When R-Nb₂O₅ in C2/m is calculated with r2SCAN, the lowest optical-branch frequency at the BZ center (negative for an imaginary mode) is 125.2 cm⁻¹, the orientationally averaged electronic relative permittivity ε_r,∞ is 4.715 and the mean long-wavelength refractive index is 2.171. When Nb2O5 (B, C2/c) is measured, the refractive index is 2.64 (at 632.8 nm).
We ran r2SCAN on chalcopyrite Sb₂SiZn and found that its lowest optical-branch frequency at the BZ center (negative for an imaginary mode) is 60.23 cm⁻¹.
We ran r2SCAN on tetragonal Al₅AsP₄ in I4̄ (under 0.5 GPa pressure) and found that its lowest optical-branch frequency at the BZ center (negative for an imaginary mode) is 148.6 cm⁻¹, its average κ_L at 300 K is 49.72 W m⁻¹ K⁻¹, its κ_lat ⊥ c at 300 K is 49.66 W m⁻¹ K⁻¹, its c-axis phonon thermal conductivity κ_ph at T = 300 K is 49.84 W m⁻¹ K⁻¹ and its Tr(κ_L)/3 at 300 K with zero isotopic mass variance is 49.72 W m⁻¹ K⁻¹.
When β-TiBr3 in P63/mcm (at 3 GPa) is calculated with rVV10, the lowest optical-branch frequency at the BZ center (negative for an imaginary mode) is 77.62 cm⁻¹.
We ran PBEsol on cubic O₆Ra₂SnZr in Fm3̄m ((001) biaxial strain, ε = +2%) and found that its lowest optical-branch frequency at the BZ center (negative for an imaginary mode) is 84.99 cm⁻¹, its orientationally averaged electronic relative permittivity ε_r,∞ is 4.835, its mean long-wavelength refractive index is 2.199 and its double refraction (n_e − n_o) is -0.001.
When chalcopyrite P₂SiZn in I4̄2d (uniaxial strain ε = -1% along [110]) is calculated with PBEsol, the lowest optical-branch frequency at the BZ center (negative for an imaginary mode) is 99.80 cm⁻¹.
When orthorhombic AlGaInSb₃ in Pmm2 is calculated with PBEsol, the lowest optical-branch frequency at the BZ center (negative for an imaginary mode) is 34.91 cm⁻¹, the average κ_L at 300 K is 11.67 W m⁻¹ K⁻¹ and the Tr(κ_L)/3 at 300 K with zero isotopic mass variance is 11.75 W m⁻¹ K⁻¹.
When tetragonal Cd₄GeS₅ in I4/mmm is calculated with r2SCAN (remark: doubtful: differences from other cells or methods may come from unequal k-meshes, smearings or other settings), the lowest optical-branch frequency at the BZ center (negative for an imaginary mode) is -154.2 cm⁻¹.
When D022 Pd₃Ta in I4/mmm (uniaxial strain ε = +1.2% along [100]) is calculated with HSE06, the lowest optical-branch frequency at the BZ center (negative for an imaginary mode) is 118.2 cm⁻¹.
When tetragonal EuLaPo₂ in P4/mmm is calculated with HSE06, the lowest optical-branch frequency at the BZ center (negative for an imaginary mode) is 37.89 cm⁻¹.
We ran EAM (force field) on alpha-Co in P6₃/mmc (uniaxial strain ε = -2% along [11̄00]) and found that its lowest optical-branch frequency at the BZ center (negative for an imaginary mode) is 155.3 cm⁻¹.
When cubic Ni₃Pb in Pm3̄m (at the lattice parameters of Pt₃Pb) is calculated with HSE06, the lowest optical-branch frequency at the BZ center (negative for an imaginary mode) is 27.14 cm⁻¹.
We ran LDA on monoclinic GeSeSnTe in P2₁/m and found that its lowest optical-branch frequency at the BZ center (negative for an imaginary mode) is 31.43 cm⁻¹.
When LiScAgAl in F-43m is calculated with MACE-MPA-0 (machine-learned potential), the lowest optical-branch frequency at the BZ center (negative for an imaginary mode) is 160.5 cm⁻¹.
We ran HSE06 on rhombohedral GeSc₂Se in R3̄m (strained +2.25% in shear between [0001] and [11̄00]) and found that its lowest optical-branch frequency at the BZ center (negative for an imaginary mode) is 137.1 cm⁻¹.
When rhombohedral AsGa₅P₃Sb in R3m is calculated with r2SCAN, the lowest optical-branch frequency at the BZ center (negative for an imaginary mode) is 42.75 cm⁻¹, the average κ_L at 300 K is 22.55 W m⁻¹ K⁻¹, the κ_lat ⊥ c at 300 K is 27.00 W m⁻¹ K⁻¹ and the Tr(κ_L)/3 at 300 K with zero isotopic mass variance is 23.17 W m⁻¹ K⁻¹.